First-principles data

| Compound | Symmetry | System | Functional | Result |
|---|---|---|---|---|
| NaTlS3 | Cm | P substituting for S (next to 2 S), 1 in 18 | r2SCAN meta-GGA | lattice constant a 8.637 Å; lattice constant b 7.083 Å; lattice constant c 4.571 Å; mean distance from the doped site to its 2 nearest neighbours 2.079 Å; change in volume per atom 0.886 % |
| rhombohedral Ba₂Mg₁₇ | R3̄m, no. 166 | K dopant on a Ba site, 1 out of 4 | MS2 | density of states within about 0.4 eV of the Fermi level 0.506 states/eV per atom |
| cubic Laves phase TiCo₂ | - | Pt dopant on a Co site, 1 out of 16 | HSE06 hybrid DFT | density of states within about 0.4 eV of the Fermi level 0.887 states/eV per atom |
| (112̄0) rhombohedral Hg₂Zn₃SeTe₄ surface | R3m, no. 160 | d_slab = 6.5 Å | r2SCAN meta-GGA | surface energy 0.3 J/m² |
| Ti4Co7Ge6 | Im-3m | - | optB88-vdW | density of states within about 0.4 eV of the Fermi level 0.800 states/eV per atom |
| Mg2Pd | I4/mcm | (100) surface, 6.3 Å film | DFT-LDA | work function 3.5 eV |
| hexagonal CaLaPt₄Sn₂ | P6̄m2, no. 187 | neutral missing La atom, 32-atom cell, μ_i = μ_i(pure element) | DFT (PBEsol) | formation energy 4.5 eV |
| orthorhombic LaRuIn₄ | Pmma, no. 51 | - | r2SCAN meta-GGA | lattice constant a 8.515 Å; lattice constant b 4.448 Å; lattice constant c 7.469 Å; density 8.210 g/cm³; mean distance to the nearest neighbour 2.814 Å; shortest distance between two atoms 2.612 Å |
| monoclinic Cs₃RbAg₂PAs | Pm, no. 6 | - | MACE-MPA-0 (machine-learned potential) | shear modulus (Hill average) 7.37 GPa; Young's modulus (Hill average) 19.37 GPa; highest zone-centre vibration of the computed cell 283.3 cm⁻¹; energy of mixing from Cs4Ag2PAs and Rb4Ag2PAs in the Amm2 structure 1.265 meV/atom; Poisson's ratio (Hill average) 0.314; longitudinal speed of sound in a polycrystal 2.409 km/s |
| tetragonal CaMgP | I4/mmm, no. 139 | - | DFT (PBEsol) | volume 21 Å³ per atom |
| orthorhombic BaAg₂Sb₂ | Cmme, no. 67 | Ca dopant on a Ba site, 1 out of 6 | r²SCAN+SOC | density of states within about 0.4 eV of the Fermi level 0.276 states/eV per atom |
| (010) monoclinic MgY₂Te₄ surface | C2/m, no. 12 | d_slab = 8.5 Å | SCAN+rVV10 | calculated smallest direct gap 2.105 eV |
| (010) orthorhombic copper germanium sulfide surface | Imm2, no. 44 | d_slab = 11.0 Å | DFT (PBEsol) | surface energy 0.4 J/m² |
| (112̄0) hexagonal SrHOCl surface | P6₃mc, no. 186 | d_slab = 6.2 Å | DFT (PBEsol) | electron affinity 1.6 eV |
| (110) tetragonal MnCo₄Ga₅ surface | P4/mmm, no. 123 | d_slab = 7.9 Å | HSE06 hybrid DFT | calculated band gap 0.0 eV |
| orthorhombic BeGePAs | I2₁2₁2₁, no. 24 | neutral missing P atom, 64-atom simulation cell | r²SCAN+D3(BJ)-ATM | net spin moment of the cell 1 μB; largest spin moment on one atom 0.131 μB |